First-principles data

Formula & Space group & Case & observed & Functional & Remark & Result \\
\hline
AgIn$_2$ & P4/nmm, #129 & - & AgIn2 (C16, I4/mcm): band gap 0 eV (a metal, no gap) & r2SCAN+SOC & - & calculated electronic band gap 0.00 eV \\
CaCd$_2$Sb$_2$ & P$\bar{3}$m1, #164 & pressure: 6 GPa & - & PBEsol & without LO-TO splitting & highest optical phonon frequency at Γ 193 cm-1 \\